Calculated properties

crystal; system; theory; remark; result
amorphous Si₃N₄ with 4.3×10¹⁴ cm⁻² NH₂ and 4.3×10¹⁴ cm⁻² NH; "reaction N-H* + HfCl4 → N-HfCl3* + HCl at a full inhibitor layer of methanesulfonic acid (bound by MeSO3H + NH2* → CH3SO3* + NH3; 3.4 per nm²), less one molecule per cell,, lateral cell area 1.16 nm², under 10 Pa of gas"; transition-state theory on r2SCAN+rVV10; "not checked against measurements; an unconfirmed saddle; its edge-sharing tetrahedra may be unusually reactive; one patch of a glass that a learned potential made; the slab has a lower form; with estimated vibrations"; "log10 of the net rate per site in s⁻¹, ignoring competing reactions (150 °C) -0.5; log10 of the net rate per site in s⁻¹, ignoring competing reactions (250 °C) 0.0; log10 of the net rate per site in s⁻¹, ignoring competing reactions (350 °C) -0.2"
(101) face of α-cristobalite (SiO₂) bearing 4.9 chlorine atoms per square nanometer; reaction Cl* + BuSH → SBu* + HCl (BuSH = butanethiol), lateral cell area 1.63 nm², under 10 Pa of gas; transition-state theory on r2SCAN+rVV10; this method missed its lab check on sticking probabilities; "log10 of the net rate per site in s⁻¹, ignoring competing reactions (150 °C) -14.1; log10 of the net rate per site in s⁻¹, ignoring competing reactions (250 °C) -11.6; log10 of the net rate per site in s⁻¹, ignoring competing reactions (350 °C) -9.9; log10 of the net rate per site in s⁻¹, ignoring competing reactions (450 °C) -8.7"
O-precovered W(110) (θ = 0.5 ML, threefold hollows, 2×1 structure); reaction HfCl4 → HfCl3* + Cl*, lateral cell area 1.13 nm², under 10 Pa of gas; transition-state theory on r2SCAN+rVV10; "this method missed its lab check on sticking probabilities; no saddle was found; the product can fall back, so it assumes a further step that takes 1 s"; "log10 of the net rate per site in s⁻¹, ignoring competing reactions (150 °C) 4.2; log10 of the net rate per site in s⁻¹, ignoring competing reactions (250 °C) 4.1; log10 of the net rate per site in s⁻¹, ignoring competing reactions (350 °C) 4.0; log10 of the net rate per site in s⁻¹, ignoring competing reactions (450 °C) 2.4"
amorphous Al2O3 with 7.2 OH per nm²; "reaction O-H* + Mo(PhEt)2 → O-Mo(PhEt)(PhEt·H)* (Mo(PhEt)2 = bis(ethylbenzene)molybdenum) at a full inhibitor layer of butylphosphonic acid (bound by BuPO3H2 + OH* → PC4H10O3* + H2O; 5.4 per nm²), 1.11 nm² cell, gas at 10 Pa"; transition-state theory on rev-vdW-DF2//r2SCAN+rVV10; "not checked against measurements; a surface atom is drawn up, over an unknown barrier; crowded by its periodic images; from a constrained structure, not a true saddle; one patch of a glass that a learned potential made; the final products' energy is unknown; the reference layer relaxed to a lower form; the slab has a lower form; with estimated vibrations"; "log10 of the net rate per site in s⁻¹, ignoring competing reactions (150 °C) -191.4; log10 of the net rate per site in s⁻¹, ignoring competing reactions (250 °C) -155.3; log10 of the net rate per site in s⁻¹, ignoring competing reactions (350 °C) -130.7"
pristine Ru(0001); "reaction MoCl5 → MoCl5* (between the inhibitors) at a full inhibitor layer of butanethiol (bound by BuSH → C4H9S* + ½ H2; 5.7 per nm²), less one molecule per cell,, lateral cell area 1.57 nm², under 10 Pa of gas"; transition-state theory on r2SCAN+rVV10; "not checked against measurements; from a constrained structure, not a true saddle; the adsorbed precursor is ionized, so this holds only at about one per cell; the inhibitors move aside, over an unknown barrier; the top may be a constrained point on the way into the layer; with estimated vibrations"; "log10 of the net rate per site in s⁻¹, ignoring competing reactions (250 °C) 4.1; log10 of the net rate per site in s⁻¹, ignoring competing reactions (400 °C) 4.1; log10 of the net rate per site in s⁻¹, ignoring competing reactions (550 °C) 4.0"